First-principles data

compound, symmetry, system, functional, remark, average electron effective mass [m_e], expt.
ordered Mg₁.₅Zn₀.₅GeO₄, R-3m, -, vdW-DF-C09, -, 0.28, -
CaCs₂Se₂, Ibam, -, r2SCAN+SOC, -, 0.33, -
In₂Lu₆O₅S₇, P1, -, DFT-PBEsol, -, 0.48, -
ordered Cd₀.₆Zn₀.₄Te, Cm, -, HISS, -, 0.12, -
CaMgN12, F222, -, WC, doubtful, 0.78, -
GeK₂MgSe₄, I-42m, -, DFT-PBEsol, -, 0.50, -
BiSbSe2Te, R3m, "sheet, 2 layers", r2SCAN+D3(BJ), -, 0.11, -
aluminum selenide, Cmc2₁, -, DFT (LDA), -, 0.48, -
strontium metasilicate, R-3m, -, DFT-r2SCAN, -, 0.45, -
AgInTe₃Zn, Cm, -, DFT-r2SCAN, -, 0.08, -
Cu3Al2InSe6, C2, -, rVV10, doubtful: the gap is so narrow that the bands may be inverted, 0.11, -
Br₂Cl₄Cs₂Zr, C2/m, -, DFT-r2SCAN, doubtful, 2.43, -
BiI₆InRb₂, Fm-3m, -, DFT-PBEsol, -, 0.10, -
β-tridymite silica, -, -, DFT-HSE06, -, 0.60, "SiO2 (amorphous): electron mass 0.5 m_e (film, tunnelling effective mass, thermally grown thin oxide, Fowler-Nordheim tunnelling)"
GaNaSi, P6₃/mmc, -, DFT-r2SCAN, -, 0.41, -
AsBaHMg, P4/nmm, -, r2SCAN+D3(BJ), -, 0.59, -
ordered Mg₁.₅Hg₀.₅OS, C2, -, TPSS, -, 0.23, -
ordered Hf₀.₈Zr₀.₂Se₂, C2/m, -, r2SCAN+D3(BJ), doubtful, 0.50, -
Ir₂NbSb₂Y, Pmn2₁, -, sX-LDA, -, 0.74, -
ordered Cs₃Ta₀.₅Nb₀.₅Po₄, P-43m, -, LAK, -, 0.79, -
Al3AsSb2, P63mc, -, MGGAC, -, 0.20, -
ordered GaSe₀.₅S₀.₅, R3m, -, r2SCAN+D3(BJ), -, 0.40, -
ordered Zr₀.₅Ti₀.₅Se₀.₂₅S₁.₇₅, Cm, -, GFN1-xTB (tight binding), doubtful: the gap is so narrow that the bands may be inverted, 1.80, -
Br₂CuLi₄N, Immm, -, DFT-HSE06, doubtful, 0.47, -
Cd₂HgO₃, Cc, -, r2SCAN+D3(BJ), -, 1.67, -
AlGaS₄Sr, P4/nbm, -, TM, -, 0.41, -
Hf2ZrS3Se3, P31m, -, DFT-r2SCAN, -, 0.59, -
AcCsS₂, R3m, -, mBEEF, -, 0.64, -
MgBeZn2O4, I-42m, -, DFT-r2SCAN, -, 0.32, -
2H-MoSSe, P63mc, "sheet, 1 layer", rev-vdW-DF2, -, 0.54, -
Ag₂GeHgS₃Te, P1, -, DFT-r2SCAN, -, 0.12, -
ordered In₀.₂₅Al₀.₇₅As₀.₅Sb₀.₅, Cm, -, N12, -, 0.11, -